With DFT-PBEsol, we obtain for Ti4MoAl3 (Cm) a volume of 16 Å³ per atom. Calculations on Al3InP4 (Amm2) (Imm2 configuration) with GFN1-xTB (tight binding) yield an energy relative to the P-43m order of 3.861 meV/atom. With PET-OMat-S (machine-learned potential), we obtain for IrCuAl (F-43m) a lowest optical phonon at the zone centre (negative if imaginary) of 177.2 cm⁻¹. Calculations on InAl3As4 (Amm2) with DFT-PBEsol yield a formation energy of -0.4 eV per atom.